DFT results

GGA-PBEsol run on MgCdSc4Se8 [F-43m] finished: mass per unit volume = 4.566 g/cm³, nearest-neighbor distance averaged over all atoms = 2.612 Å, lattice parameter a = 11.13 Å, avg. NN distance at the Cd site (4 neighbors) = 2.603 Å
GGA-PBEsol run on monoclinic Nb4Co7Cu [P2/m] finished: electronic density of states near the Fermi level (within about 0.4 eV) = 1.452 states/eV per atom
GFN1-xTB (tight binding) run on monoclinic PtNi3Si4 [Pm], (001) biaxial strain, ε = +0.75% (remark: doubtful: it relaxed to a cell whose proportions differ from the given one's by over 8%) finished: energy relative to the unstrained structure = 0.387 meV/atom, average in-plane stress (σxx + σyy)/2 (tensile > 0) = 0.708 GPa
GGA-PBE run on hexagonal CoNiP [P-62m] finished: mass per unit volume = 7.595 g/cm³, nearest-neighbor distance averaged over all atoms = 2.223 Å, lattice parameter a = 5.826 Å, lattice parameter c = 3.316 Å, avg. NN distance at the Co site (11 neighbors) = 2.520 Å
GGA-PBE run on monoclinic Bi4O4SeTe [C2/m] finished: d_min(O–first shell) = 2.338 Å, maximum distance from O to its first-shell neighbors = 2.382 Å
optB86b-vdW run on AuCu3-type ScIn3 [Pm-3m] (remark: doubtful) finished: Fermi velocity averaged over the Fermi surface = 5.710 10⁵ m/s
LDA+U run on BaSrMn2O6 [P-6m2], spins alternating (0001) planes (remark: doubtful: it includes the strain energy of another functional's geometry) finished: E − EFM (FM-initialized reference) = -127.1 meV per Mn atom
GGA-PBEsol run on trigonal ordered In0.375Al0.625As [P3m1] finished: conduction-band effective mass = 0.06 mₑ
GGA-PBEsol run on ordered In0.5Ga0.5Se, two-dimensional crystal (remark: doubtful) finished: valence band maximum below the vacuum level = 5.8 eV
GGA-PBE run on trigonal SnO2 [P3121], (10-10) biaxial strain, ε = +0.5% finished: energy relative to the unstrained structure = 0.069 meV/atom, average in-plane stress (σxx + σyy)/2 (tensile > 0) = 0.155 GPa
GGA-PBEsol run on rhombohedral ordered Sc0.6In0.4N [R-3m], [0001] axis strained uniaxially by +1% finished: computed minimum direct band gap = 1.111 eV
HSE06 hybrid DFT run on cubic Pb2SnTiO6 [Fm-3m], under 3 GPa pressure finished: computed Eg = 4.3 eV